Within MACE-MPA-0 (machine-learned potential), ordered Ba₀.₅Ca₀.₅CO₃ [R3̄m, rhombohedral] is found to have a softest optical mode frequency at q = 0 (negative if unstable) of -100.1 cm-1.
Within PET-OMAD-S (machine-learned potential), ordered W₀.₅Mo₀.₅Se₃ [P4/mmm, tetragonal] is found to have a softest optical mode frequency at q = 0 (negative if unstable) of -72.12 cm-1.
Within GGA-PBE, sodium manganese(III) oxide [C2/m, monoclinic] (constrained to the NaNiO₂ lattice) is found to have a softest optical mode frequency at q = 0 (negative if unstable) of 181.2 cm-1.
2H-TaS2 [P63/mmc] was studied in PBE+D3(BJ), where its softest optical mode frequency at q = 0 (negative if unstable) equals 30.97 cm-1.
Within GGA-PBE, TiS [P63/mmc] (+0.75% biaxial strain in the (0001) plane) is found to have a softest optical mode frequency at q = 0 (negative if unstable) of 238.2 cm-1.
Ti₂PdZn [P4/mmm, tetragonal] was studied in PET-OMAD-S (machine-learned potential) (remark: doubtful: it relaxed to a cell whose proportions differ from the given one's by over 8%), where its softest optical mode frequency at q = 0 (negative if unstable) equals 127.9 cm-1.
Sr₂ZrRuO₆ [Pmna, orthorhombic] was studied in SevenNet-l3i5 (machine-learned potential), where its softest optical mode frequency at q = 0 (negative if unstable) equals -98.97 cm-1.
Within PBE+D3(BJ), ordered InTe₀.₂₅Se₀.₃₇₅S₀.₃₇₅ [P3m1, trigonal] is found to have a softest optical mode frequency at q = 0 (negative if unstable) of 13.46 cm-1.
Ir₃Ni₅Ge₂Si₆ [Pm, monoclinic] was studied in PET-OMat-S (machine-learned potential), where its softest optical mode frequency at q = 0 (negative if unstable) equals 67.59 cm-1.
Within rigid-ion Morse (force field), ordered Mg₀.₂₅Zn₀.₇₅O [Cm, monoclinic] (-1.2% (100) biaxial strain) is found to have a softest optical mode frequency at q = 0 (negative if unstable) of 109.3 cm-1.
Within MACE-MPA-0 (machine-learned potential), sodium hydrogen fluoride [R3̄m, rhombohedral] (uniaxially strained by -2.4% along [0001]) is found to have a softest optical mode frequency at q = 0 (negative if unstable) of 151.5 cm-1.
Within PET-OMat-S (machine-learned potential), antifluorite dimagnesium plumbide (+3% [001] uniaxial strain, lateral dimensions fixed) is found to have a softest optical mode frequency at q = 0 (negative if unstable) of 149.6 cm-1.
Within EAM (force field), CoAgAl [P3m1, trigonal] is found to have a softest optical mode frequency at q = 0 (negative if unstable) of 89.33 cm-1.
Within MS2, Li2HfN2 [P-3m1] is found to have a softest optical mode frequency at q = 0 (negative if unstable) of 190.0 cm-1.
Within PET-OMat-S (machine-learned potential), AgCuCoSn [R3m] is found to have a softest optical mode frequency at q = 0 (negative if unstable) of -32.43 cm-1.
Within PW91, ordered Mg₀.₅Cd₀.₅S₀.₅Te₀.₅ [P3m1, trigonal] (+3% (0001) biaxial strain) is found to have a softest optical mode frequency at q = 0 (negative if unstable) of 42.48 cm-1.
Within GGA-PBEsol, fluorite-type stannic oxide [Fm3̄m, cubic] is found to have a softest optical mode frequency at q = 0 (negative if unstable) of 313.5 cm-1.
ordered Hf₀.₂₅Zr₀.₂₅Ti₀.₅N [Pmmm, orthorhombic] (+1.6% (010) biaxial strain) was studied in MACE-MPA-0 (machine-learned potential), where its softest optical mode frequency at q = 0 (negative if unstable) equals 47.64 cm-1.
Ce₃HfO₈ [C2/m, monoclinic] was studied in GGA-PBEsol, where its softest optical mode frequency at q = 0 (negative if unstable) equals 44.02 cm-1.
Within PET-MAD-S 1.6 (machine-learned potential), BC₂As [Pmm2, orthorhombic] (-1% (100) biaxial strain) is found to have a softest optical mode frequency at q = 0 (negative if unstable) of 362.5 cm-1.
Within PET-OMAD-S (machine-learned potential), Ba₃La₂S₆ [I4/mmm, tetragonal] is found to have a softest optical mode frequency at q = 0 (negative if unstable) of -69.14 cm-1.
Within PET-OMat-S (machine-learned potential), ordered Ga₀.₅Al₀.₅Sb [P3m1, trigonal] is found to have a softest optical mode frequency at q = 0 (negative if unstable) of 45.59 cm-1.
InAuO [P4̄2m, tetragonal] was studied in SevenNet-l3i5 (machine-learned potential), where its softest optical mode frequency at q = 0 (negative if unstable) equals -185.5 cm-1.
AuAgO [F-43m] was studied in SevenNet-0 (machine-learned potential), where its softest optical mode frequency at q = 0 (negative if unstable) equals -200.9 cm-1.
cubic barium tin oxide [Pm3̄m, cubic] (+1.5% [110] uniaxial strain, lateral dimensions fixed) was studied in PET-OMat-S (machine-learned potential), where its softest optical mode frequency at q = 0 (negative if unstable) equals 107.4 cm-1.
SnSSe [P3̄m1, trigonal] (-2.4% (0001) biaxial strain) was studied in r2SCAN+D3(BJ), where its softest optical mode frequency at q = 0 (negative if unstable) equals 23.39 cm-1 and its mean high-frequency relative permittivity equals 7.744.
Sn₄Ge₃Si₅ [Cm, monoclinic] was studied in SevenNet-l3i5 (machine-learned potential), where its softest optical mode frequency at q = 0 (negative if unstable) equals 39.88 cm-1.
TiTa₂ [P3̄m1, trigonal] was studied in PET-OMat-S (machine-learned potential), where its softest optical mode frequency at q = 0 (negative if unstable) equals 81.98 cm-1.
Zn₂Si [Fd3̄m, cubic] was studied in GGA-PBEsol, where its softest optical mode frequency at q = 0 (negative if unstable) equals -68.70 cm-1.
Fe2MnPt3Ni2 [Cmmm] was studied in SevenNet-0 (machine-learned potential), where its softest optical mode frequency at q = 0 (negative if unstable) equals 40.45 cm-1.
Within EAM (force field), TiCo₂Al₂ [I4/mmm, tetragonal] is found to have a softest optical mode frequency at q = 0 (negative if unstable) of 105.8 cm-1.
ordered Si₀.₅Ge₀.₅ [Pmma, orthorhombic] was studied in r²SCAN, where its softest optical mode frequency at q = 0 (negative if unstable) equals 107.8 cm-1.